Calculated properties

Crystal, Space group, Case, Method, Spin polarization near the Fermi level [%], Total magnetization of the cell [μ_B], Maximum site-projected spin moment [μ_B]
Ir3O12Sr5, P-62m, "molybdenum incorporated on the iridium sublattice (Mo_Ir), 1 in 6", PBEsol, -7.37, 1.587, 0.608